Computed values

## GaAs(110) slab, initially bare, with O surface coverage of 8.9 atoms per square nanometre, simulation cell with a 1.35 nm² cross-section parallel to the surface
r2SCAN+rVV10 results
remark: a rebuilt layer, which a real surface needn't reach; from a provisional projection
mean O-Ga ICOHP (added O bonded to 1 As and 1 Ga, with at least one of those over 0.6 Å above it): -6.56 eV
mean O-Ga bond order ICOBI (added O bonded to 1 As and 1 Ga, with at least one of those over 0.6 Å above it): 0.70
mean O-As ICOHP (added O bonded to 1 As and 1 Ga, with at least one of those over 0.6 Å above it): -7.94 eV
mean O-As bond order ICOBI (added O bonded to 1 As and 1 Ga, with at least one of those over 0.6 Å above it): 0.92